{"formula": "Mg4Te3Se", "sg": "Pmm2", "xc": "optB88-vdW", "remark": "doubtful: it includes the strain energy of another functional's geometry", "ΔEf [eV atom⁻¹]": -1.05}
{"formula": "As4Se3O4", "sg": "Amm2", "xc": "PBEsol", "ΔEf [eV atom⁻¹]": -0.46}
{"formula": "Nb2Hf", "sg": "Cmmm", "xc": "HSE06", "ΔEf [eV atom⁻¹]": 0.08}
{"formula": "GaSc5N6", "sg": "Pmmm", "xc": "vdW-DF3-opt1", "ΔEf [eV atom⁻¹]": -1.88}
{"formula": "Lu3LiAl2", "sg": "P4/mmm", "xc": "HSE06", "ΔEf [eV atom⁻¹]": -0.28}
{"formula": "GaAl2BSb4", "sg": "Pm", "xc": "r2SCAN+SOC", "ΔEf [eV atom⁻¹]": -0.02}
{"formula": "Zn2CdMgTe2S2", "sg": "P2", "xc": "PBEsol", "ΔEf [eV atom⁻¹]": -0.65}
{"formula": "ZnCu2GeTeSe3", "sg": "P1", "xc": "HSE06", "ΔEf [eV atom⁻¹]": -0.44}
{"formula": "RbCs3N6Cl2", "sg": "P4", "xc": "r2SCAN", "ΔEf [eV atom⁻¹]": -0.87}
{"formula": "Cd2Zn2Se3Te", "sg": "Cm", "xc": "LDA", "remark": "doubtful: it includes the strain energy of another functional's geometry", "ΔEf [eV atom⁻¹]": -0.53}
{"formula": "TiTaSi4", "sg": "Amm2", "xc": "PBEsol", "ΔEf [eV atom⁻¹]": -0.52}
{"formula": "LiCdAlTe3", "sg": "Cm", "xc": "GAM", "ΔEf [eV atom⁻¹]": -0.33}